Calculated properties

crystal  symmetry  case  functional  remark  result  experiment
rhombohedral MgCd2ZnTe4  R3m  -  DFT (PBEsol)  -  c13 27.85 GPa; c33 70.52 GPa; c44 12.63 GPa; Voigt-Reuss-Hill Poisson ratio ν_VRH 0.340; aggregate compressional wave velocity V_P 3.398 km s⁻¹; v_t (polycrystal) 1.671 km s⁻¹  -
orthorhombic Co4Pt  Immm  -  DFT-LDA  doubtful: it includes the strain energy of another functional's geometry  ΔE_f 0.04 eV per atom  -
orthorhombic Ga3AlAs2Bi2  Pmm2  -  r2SCAN meta-GGA  without LO-TO splitting  highest phonon wavenumber at q = 0 (without LO–TO splitting) 332 cm-1  -
orthorhombic Cd2AlPN4  Pmn2_1  -  DFT (PBEsol)  doubtful  relative permittivity ε_r (electronic contribution, averaged over directions) 5.914; directionally averaged long-wavelength refractive index 2.432  -
PoTeSe4  P2/m  -  vdW-DF2  -  K_0 24 GPa  -
delafossite silver indium oxide  R-3m  ε = +2.4% along [1-100], all other strain components zero  HSE06 hybrid DFT  -  lowest q = 0 optical phonon frequency ν_opt (minus sign if imaginary) 82.69 cm-1  -
rhombohedral ordered InSe0.5S0.5  R3m  -  r2SCAN+rVV10  -  volume 27.9 Å^3/atom  -
tetragonal SrCoRuGe2  I-4m2  -  AM05  -  ΔE_f -0.45 eV per atom  -
tetragonal Au5AgAl  P4/mmm  -  PET-OMAD-S (machine-learned potential)  -  volume 17.3 Å^3/atom  -
orthorhombic CsAuF4 (cesium tetrafluoroaurate)  Immm  -  HSE06 hybrid DFT  -  calculated band gap E_g 4.55 eV  -
monoclinic Nb5Sn  P2/m  -  WC  -  density of states within about 0.4 eV of the Fermi energy 0.869 states/eV per atom  -
ZnSnBi2  I-42d  +1.5% uniaxial strain along [001], other dimensions held  HISS  -  calculated band gap E_g 0.00 eV  -
white tin (tin)  -  -  DFT (PBEsol)  -  lowest q = 0 optical phonon frequency ν_opt (minus sign if imaginary) 44.30 cm-1; 300 K lattice-scattering resistivity in the basal plane 8.611 μΩ·cm; phonon-limited electrical resistivity ρ_c at 300 K 13.94 μΩ·cm; electron-phonon coupling parameter 0.775; mean free path of electrons at 300 K 9.085 nm  resistivity 9.9 μΩ cm (β, single crystal, in the basal plane, 298 K), resistivity 13.3 μΩ cm (tetragonal, along c, 298 K), electron–phonon coupling constant 0.6 (by McMillan's formula)
monoclinic BaMgPtO3  C2/m  -  r2SCAN meta-GGA  -  volume 14.8 Å^3/atom  -
orthorhombic ordered NbAs0.125P0.875  Cmm2  under 12 GPa pressure  r2SCAN meta-GGA  -  lowest q = 0 optical phonon frequency ν_opt (minus sign if imaginary) 95.45 cm-1  -
tetragonal Ce4Mn4SiGe3  I4mm  under 20 GPa pressure  DFT (PBEsol)  doubtful: two programs disagree under PBEsol  density of states within about 0.4 eV of the Fermi energy 1.604 states/eV per atom  -
Cd3S2Te  I-4m2  -  DFT-LDA  -  volume 26.5 Å^3/atom  -
trigonal SbGa3N3As  P3m1  -  DFT (PBEsol)  -  volume 15.8 Å^3/atom  -
trigonal TiWVC3  P3m1  biaxially strained by +1% in the (10-10) plane  HSE12s  -  lowest q = 0 optical phonon frequency ν_opt (minus sign if imaginary) 102.6 cm-1  -
ScTaN2  P63/mmc  -  DFT (PBEsol)  -  density of states within about 0.2 eV of the Fermi energy 0.025 states/eV per atom  -
monoclinic Ag10InSn  C2/m  -  PET-OMat-S (machine-learned potential)  without LO-TO splitting  highest phonon wavenumber at q = 0 (without LO–TO splitting) 151 cm-1  -
rhombohedral SrAu2In  R-3m  -  SevenNet-0 (machine-learned potential)  -  ΔE_f -0.62 eV per atom  -
Ra2AsI  R-3m  -3% uniaxial strain along [11-20]  HLE17  -  calculated minimum vertical band gap 1.882 eV  -
orthorhombic Ga3AlAsSb3  Pmm2  biaxially strained by -1.2% in the (100) plane  HSE06 hybrid DFT  -  calculated band gap E_g 1.01 eV  -
orthorhombic Hf2CdN  Cmcm  -  DFT (PBEsol)  -  volume 16.0 Å^3/atom  -
OsGe  P213  -  r2SCAN meta-GGA  -  calculated band gap E_g 0.44 eV  -
tetragonal Au3BiS4  I-42m  -  r2SCAN+SOC  -  volume 24.2 Å^3/atom  -
tetragonal Al4PAs2Sb  P-42m  -  GFN1-xTB (tight binding)  -  G_VRH 22.72 GPa; modulus of elasticity (Hill average) 61.56 GPa; c11 93.80 GPa; c12 57.98 GPa; c13 59.15 GPa; c33 96.04 GPa  -
orthorhombic SrScZn4  Pmmm  -  HSE06 hybrid DFT  -  K_0 47 GPa  -
Rb2SrO2  P-3m1  -  SevenNet-l3i5 (machine-learned potential)  -  c11 53.31 GPa; c12 17.70 GPa; c13 0.01 GPa; c33 -0.01 GPa; c44 -0.01 GPa  -
cubic BaSiF6 (barium fluorosilicate)  Fm-3m  biaxially strained by +4.5% in the (001) plane  vdW-DF-cx  -  elastic strain energy 27.28 meV per atom; average in-plane stress (σ_xx + σ_yy)/2 (tensile > 0) 4.147 GPa  -
tetragonal CrNi2PtN  P4/mmm  -  DFT (PBEsol)  -  density of states within about 0.4 eV of the Fermi energy 1.091 states/eV per atom; spin polarization P close to the Fermi level 26.39 %; largest normal-mode wavenumber at the simulation cell's Brillouin-zone center 740.7 cm-1; maximum site-projected spin moment 1.496 μ_B  -